formula & space group & case & functional & remark & result & observed \\
\hline
B1 BaO & - & (001) face, t_film = 8.2 Å & PBEsol & - & computed band-gap energy 2.08 eV & bulk BaO (rocksalt, Fm-3m): band gap 4.0 eV \\
WTiNbVO8 & Pm, monoclinic & - & PET-OMat-S (machine-learned potential) & - & K0 187 GPa & - \\
Hf2Zr2N3 & R3m & neutral Zr vacancy (site 2 of 2), 28-atom cell & PBEsol & - & D(E) averaged from about 0.4 eV below to about 0.4 eV above EF 0.451 states/eV per atom & - \\
ZrTi2N3 & C2/m, monoclinic & Bi substituting for Ti, substitution level 1/10 & PBE & - & substitution energy 7.68 eV & - \\
CoRh2O4 & I4_1/amd, tetragonal & Sb substituting for Co, substitution level 1/4 & PBEsol & - & a 6.044 Å; c-axis lattice parameter 8.556 Å; average nearest-neighbor distance at the 4-coordinate dopant site 2.133 Å; atomic volume change ΔΩ/Ω0 4.422 % & - \\
Mn2PdNi & P4/mmm, tetragonal & (110) face, t_film = 4.1 Å & PBEsol & - & D(E) averaged from about 0.2 eV below to about 0.2 eV above EF 0.615 states/eV per atom; spin polarisation in the vicinity of the Fermi level -22.39 %; largest atomic spin magnetic moment 3.672 Bohr magnetons & - \\
LaRh2As2 & P4/nmm, tetragonal & (100) face, t_film = 6.5 Å & WC & - & workfunction 3.83 eV & - \\
CSi3 & R-3m & N substituting for C, 1 in 8 & PBE & doubtful & D(E) averaged from about 0.4 eV below to about 0.4 eV above EF 0.211 states/eV per atom & - \\
WSeTe & P6_3mc, hexagonal & ultrathin sheet, thickness of 3 layers & HSE03 & doubtful & IP 3.46 eV & - \\
pyrargyrite (Ag3SbS3) & R3c & As substituting for Sb, 1 in 6 & r2SCAN & - & a 10.90 Å; c-axis lattice parameter 9.251 Å; average nearest-neighbor distance at the 3-coordinate dopant site 2.288 Å; atomic volume change ΔΩ/Ω0 -0.797 % & - \\
Pb4Sb & P-1, triclinic & In substituting for Pb (next to 10 Pb and 2 Sb), substitution level 1/28 & PBEsol & doubtful: the cells may differ in a second way, such as a distortion that only some of them made, so their differences needn't come from the stated change & D(E) averaged from about 0.4 eV below to about 0.4 eV above EF 0.551 states/eV per atom & - \\
AgBiS2 & R-3m & neutral S vacancy, 28-atom cell, from the pure elements & PBEsol+D3(BJ) & doubtful: it includes the strain energy of another functional's geometry & energy of formation 2.45 eV & - \\